We ran HSE06 on an N dangling bond (backed by three Ga) near the interface of Si3N4 on the polar faces of GaN (1.0 Å into the GaN from interface 2, the N face, (000-1), of GaN against Si3N4) (remark: one site in one model; this method missed its lab check) and found that its a_iso (14N, atom with the most spin, q = 0) is 39.2 MHz.